Calculated properties

Q: What does HSE06+D3(BJ) give for Sn incorporated on the Sb sublattice (3-fold site) in Sb2AsSe2 [C2/m] (1/12 substitution) (remark: doubtful: it includes the strain energy of another functional's geometry)?
A: The ΔE_sub is 0.30 eV.

Q: What does r2SCAN-L give for neutral interstitial Ir in LaZr2Ir2 [I4/mmm] (25-atom simulation cell, with respect to the elemental phases) (remark: doubtful: it includes the strain energy of another functional's geometry)?
A: The E_form is -0.15 eV.

Task: estimate the HISS+SOC result for an ultrathin sheet of SiTe [Cmc21] (1-layer-thick film).
Answer: E_vac − E_CBM 3.65 eV

Task: estimate the optB88-vdW result for ordered Sc0.5Al0.5N(1 0 0) surface [P4/nmm] (thickness t = 12.3 Å) (remark: doubtful: it includes the strain energy of another functional's geometry).
Answer: surface energy σ 2.66 J/m²

Q: What does PBEsol give for Ta2Ru5As(1 0 0) surface [Pbam] (thickness t = 8.1 Å)?
A: The surface energy σ is 2.91 J/m².

Q: What does SOGGA11-X give for Ta incorporated on the Zr sublattice in MgZrIrAl [F-43m] (1/8 substitution) (remark: doubtful)?
A: The total spin magnetic moment of the cell is 0.250 μ_B and the largest local magnetic moment (spin contribution) is 0.061 μ_B.

Q: What does r2SCAN give for a neutral Ge vacancy (site 2 of 5) in ordered Sn0.1Si0.4Ge0.5 [R3m] (30-site supercell)?
A: The density of states within about 0.4 eV of the Fermi energy is 0.186 states/eV per atom.

Task: estimate the r2SCAN result for the (001) surface of CaLaSi2 [Cmcm] (6.6 Å film).
Answer: E_vac − EF 3.50 eV

Task: estimate the PBEsol+DMFT result for ScNi2AsO6 [R3].
Answer: largest long-lived d-shell local moment in the paramagnetic state 1.878 μ_B and largest instantaneous d-electron local moment 1.917 μ_B

Q: What does PBEsol+DMFT give for neutral interstitial vanadium in V2Te3 [R-3c] (30-site supercell)?
A: The largest long-lived d-shell local moment in the paramagnetic state is 2.768 μ_B and the largest instantaneous d-electron local moment is 3.033 μ_B.

Task: estimate the HSEsol result for SrNi2Ge2 [Fmmm].
Answer: calculated bandgap 0.00 eV
Experimentally, SrNi2Ge2 (ThCr2Si2 type, I4/mmm) has a band gap of 0 eV (a metal, no gap).

Q: What does HSE06 give for vanadium incorporated on the Cd sublattice in chalcopyrite CdGeP2 [I-42d] (25% V doping) (remark: doubtful)?
A: The calculated largest energy gap near the Fermi level is 0.979 eV.
Measurements on CdGeP2 (chalcopyrite, I-42d) find a band gap of 1.72 eV (300 K, direct, undoped).